Simulation summary

Within PBE, PdFe5 [P-3m1] is found to have a net magnetic moment of 2.27 μB per atom.
Within vdW-DF, Au8HfCaSb4 [C2/m] is found to have a volume of 22.9 Å³ per atom.
Within rev-vdW-DF2, NbWSe2Te2 [P-6m2] (-1.5% uniaxial strain along [11-20]) is found to have a volume of 23.3 Å³ per atom.
Co [Fm-3m] (+0.5% uniaxial strain along [111]) was studied in SevenNet-l3i5 (machine-learned potential), where its energy relative to the unstrained cell equals 0.215 meV/atom and its uniaxial stress, positive in tension equals 1.272 GPa.
Within PBEsol, ordered In0.4Ga0.6Sb [I-4m2] (+2.4% equibiaxial strain in (001), other strain components zero) is found to have a mean distance to the nearest neighbour of 2.747 Å, a shortest distance from Sb to its first shell of neighbours of 2.711 Å and a longest distance from Sb to its first shell of neighbours of 2.833 Å.
Within PBE, AgMo [Cmmm] (remark: doubtful: it includes the strain energy of another functional's geometry) is found to have a formation energy of 0.51 eV per atom.
Within LDA, MgCd2S2Se [P3m1] (remark: doubtful: it includes the strain energy of another functional's geometry) is found to have a formation energy of -0.88 eV per atom.
Zn10CdCa [P6/mmm] was studied in MACE-MPA-0 (machine-learned potential), where its shear modulus (Hill average) equals 18.19 GPa, its Young's modulus (Hill average) equals 49.09 GPa, its elastic constant C11 equals 72.54 GPa, its elastic constant C12 equals 43.27 GPa, its elastic constant C13 equals 38.90 GPa and its elastic constant C33 equals 107.6 GPa.